Simulation summary

crystal  space group  method  remark  ΔEf [eV/atom]
Cu2ZnHfSe3Te  Cm  r2SCAN  doubtful: it includes the strain energy of another functional's geometry  -0.64
orthorhombic Nb3C  #63  PBEsol  -  -0.17
trigonal Ta4Mo2C3  #156  SCAN  doubtful: it includes the strain energy of another functional's geometry  -0.46
trigonal Pt3TeSSe4  #156  LDA  doubtful: it relaxed to a cell whose proportions differ from the given one's by over 8%  -0.42
rhombohedral ordered CdSe0.8Te0.2  #160  r2SCAN  -  -0.70
Zn4SSe3  Pc  r2SCAN  -  -0.87
monoclinic W2Mo2CrC5  #8  PET-OMat-S (machine-learned potential)  -  -0.14
monoclinic Sr2ScRuO6  #12  MACE-MPA-0 (machine-learned potential)  -  -2.62
tetragonal YCo2Al2  #139  HSE06  -  -0.16
rhombohedral Na2RuBr6  #148  optPBE-vdW  -  -1.12
Co2AlIn  P-3m1  MACE-MPA-0 (machine-learned potential)  -  -0.17
rhombohedral ordered GaP0.2As0.8  #166  MS-PBEl  doubtful: it includes the strain energy of another functional's geometry  0.00